First-principles data

Calculations on Y$_{2}$ScCu$_{4}$Si$_{4}$ [No. 71] with r2SCAN yield a mean Bader basin volume (Y) of 14.2 Å³, a mean Bader basin volume (Sc) of 11.8 Å³, a mean Bader basin volume (Cu) of 14.2 Å³ and a mean Bader basin volume (Si) of 20.2 Å³.
With HSE06, we obtain for Cs$_{6}$HCl$_{2}$F$_{3}$ [No. 12] a computed least direct gap of 4.51 eV and a computed band gap with spin-orbit coupling of 4.46 eV.
With r2SCAN, we obtain for hilgardite-type Eu$_{2}$B$_{5}$O$_{9}$Cl a magnetisation of 0.78 T.
Calculations on C14H12CdN4OS2 [C2/c] with r2SCAN+rVV10 yield a field gradient Vzz (Cd) of 8.88 ×10²¹ V/m², a field gradient's asymmetry (Cd) of 0.40, a field gradient Vzz (O) of 18.0 ×10²¹ V/m², a field gradient's asymmetry (O) of 0.92, a quadrupole coupling size (O) of 11.1 MHz and a highest NQR line (O) of 2.98 MHz.